Computed values

With LDA, we obtain for CrGa2S4 [P-3m1, No. 164] a magnetic moment per atom of 0.48 μ_B/atom.
With PBE+U, we obtain for NaYV3O8 [P3m1] a magnetic moment per atom of 0.23 μ_B/atom.